Calculated properties

Calculations on an O atom (bonded to 1 Ga and 2 Zn; 3.49 Å from the defect) at an O vacancy holding one H (charge +1; as H on metal; the missing O was bonded to 3 Ga; nearest metals Ga at 1.9 Å, Ga at 2.0 Å, Ga at 2.3 Å, Ga at 3.4 Å and Ga at 3.4 Å) in a-Ga-Zn-O (cation ratio Ga:Zn = 5:1) with DFT-r2SCAN (remark: such values missed their lab check; a learned potential made the glass) yield a ¹⁷O quadrupolar coupling constant C_Q of 5.23 MHz and an electric-field-gradient (EFG) asymmetry η of 0.41.